DFT results

crystal & case & theory & remark & result \\
\hline
free-standing (101) slab of polar orthorhombic (Pca21) ZrO2 with 8 cation layers & polar axis along c, 5 H2O adsorbed on each surface per 37 Å² cell & r2SCAN+rVV10 & not checked against measurements; it may have no barrier to the lower form; some molecules are loosely bound and turn easily; sensitive to the arrangement of H; only metastable; the k-mesh can miss a band edge & electron affinity (from the bulk band edge, polarization's positive face) 0.52 eV \\
a free-standing (101) film of 12 cation layers cut from polar orthorhombic (Pca21) Hf0.5Zr0.5O2 & polar axis c, Hf and Zr in alternate planes, 1×2 cell, with 1 × (O²⁻ added on the positive face and O²⁻ taken off on the negative face) per 74 Å² cell & one-shot HSE06 on r2SCAN+rVV10 orbitals and geometries & not checked against measurements; the k-mesh can miss a band edge & electron affinity (from the bulk band edge, polarization's positive face) 1.93 eV \\
a free-standing (101) film of 8 cation layers cut from tetragonal (P42/nmc) HfO2 & indexed on a 3.6 × 3.6 × 5.2 Å cell, with 4 × (O replaced by 2 F) on each face per 45 Å² cell & one-shot HSE06 on r2SCAN+rVV10 orbitals and geometries & not checked against measurements; it may have no barrier to the lower form; only metastable; the k-mesh can miss a band edge & electron affinity (from the bulk band edge, face with the higher vacuum level) 4.36 eV; electron affinity (from the bulk band edge, face with the lower vacuum level) 4.32 eV \\